DFT results

HSE06 on r2SCAN geometries run on non-crystalline InGaZnO4, In atom (bonded to 5 O; 3.60 Å from the defect) at interstitial H (charge -1; as H on metal; nearest metals Ga at 1.7 Å, Zn at 1.7 Å, Zn at 2.8 Å, Ga at 3.1 Å and Zn at 3.2 Å) (remark: such values missed their lab check, which had only other elements; a learned potential made the glass; usually not the lowest form at this charge) finished: ¹¹⁵In C_Q = -300 MHz